Simulation summary

According to B2GP-PLYP-D3(BJ)//ωB97X-D3(BJ), gaseous Te(NMe2)(OH) (name: (dimethylamido)(hydroxo)tellurium) (remark: not checked against measurements) has a vertical ionization energy of 8.10 eV, an adiabatic ionization energy of 7.47 eV, an adiabatic electron affinity of 0.67 eV and an anion vertical detachment energy of 1.87 eV.
According to r2SCAN-D4//ωB97X-D3(BJ), gaseous Al(CH2tBu)Cl2 (name: dichloro(neopentyl)aluminium) (remark: this method's mean absolute error is over its lab check's limit) has a vertical ionization energy of 9.63 eV.